When K2PtS2 (space group Immm) (+2% biaxial strain in the (010) plane) is calculated with GGA-PBEsol, the computed lowest direct bandgap is 1.778 eV.
When SeTeZn2 (space group P3m1, #156) is calculated with PET-OMAD-S (machine-learned potential), the stiffness matrix element C44 is 20.67 GPa, the Poisson's ratio νH in the Hill approximation is 0.303, the speed of sound (longitudinal, polycrystalline) is 3.973 km/s, the polycrystalline shear wave velocity is 2.111 km/s and the Debye temperature derived from elastic moduli is 239.7 K.
We ran MACE-MPA-0 (machine-learned potential) on AlAs4B3 (space group R3m, #160) (under an applied pressure of 8 GPa) and found that its volume is 14.9 Å³/atom.
When AlFrS2 (space group C2/c, #15) is calculated with PET-MAD-S 1.6+D3(BJ) (machine-learned potential), the bulk modulus B is 19 GPa.
We ran HSEsol on BiFeO3 (space group Pm) (remark: not the ground state) and found that its highest spin moment of any atom is 3.951 μB. Experimentally, BiFeO3 (perovskite, R3c) has an ordered moment of 3.7 μB (for Fe, neutron diffraction).
We ran HISS on LaRb2S4Sc (space group P-3m1, #164) and found that its computed lowest direct bandgap is 3.894 eV.
We ran HSE on Ba2I2MgO2 (space group I4/mmm, #139) and found that its computed bandgap is 4.69 eV.
We ran HSE on Ni2SiO4 (space group Fd-3m) (+1.6% biaxial strain in the (110) plane) and found that its magnetization M is 0.57 μ_B/atom.